formula; space group; system; functional; remark; result
Cu2IrGa; P4/mmm; -; r²SCAN; -; mean atomic volume 12.8 A^3/atom
Mg4KSb3; P4/mmm; 2 GPa; HSE06; -; min. optical phonon freq. at Γ (imag. as negative) 59.11 cm^-1
Sr2Sc2Si2PN5; P1; -; PBEsol; doubtful; me* 2.01 m₀
Ga3RuMg2; R-3m; -2% isotropic strain within the (0001) plane; MS-PBEl; -; mean atomic volume 16.0 A^3/atom
Ru6Zn2Si3Ge; I4mm; -; vdW-DF-cx; doubtful: it includes the strain energy of another functional's geometry; formation energy referenced to the P4/mmm phases of Ru3ZnSi2 and Ru3ZnGe2 9.563 meV per atom
NiNbTi2; P4/mmm; -; mBEEF; -; "mean density of states in a window of roughly ±0.2 eV centred on EF 0.997 states/eV per atom; average band velocity magnitude at EF 3.259 10⁵ m/s"
KRbMg3GeP4; P2; -1.2% uniaxial strain along [001]; RS-DDH; -; calculated minimum vertical band gap 2.283 eV
SrLuZn2Si2; P-3m1; on the lattice of SrLaZn2Si2; r²SCAN; -; "ρab (phonon-limited, 300 K) 47.59 uOhm cm; phonon contribution to the c-axis resistivity at 300 K 430.9 uOhm cm; λ 0.474; mean free path of electrons at 300 K 3.819 nm"
BaAg2Sb4; Fddd; -; MS1; doubtful: it includes the strain energy of another functional's geometry; formation enthalpy -0.21 eV per atom
CuAu5; P-3m1; -; PBEsol; -; resistivity ρ at 300 K 2.9 uOhm cm
AlMg2NaS4; I-42m; +1.2% isotropic strain within the (100) plane; PET-OMat-S (machine-learned potential); -; mean atomic volume 23.5 A^3/atom
MoTa2ZrB4; Pmm2; -; PET-MAD-S 1.6 (machine-learned potential); -; incompressibility 224 GPa